Computed values

Compound	System	Theory	Remark	Quadrupole coupling C_Q of ⁶⁷Zn [MHz]
amorphous InGaZnO4 quenched at 270 K/ps	Zn atom (bonded to 4 O; to 5 O without the defect; 3.40 Å from the defect) at an O vacancy (charge +2; the missing O was bonded to 1 In, 1 Ga and 2 Zn; nearest metals Zn at 1.6 Å, In at 2.3 Å, Zn at 2.3 Å, Ga at 2.7 Å and In at 3.4 Å)	HSE06 on r2SCAN geometries	such values missed their lab check; a learned potential made the glass	19.5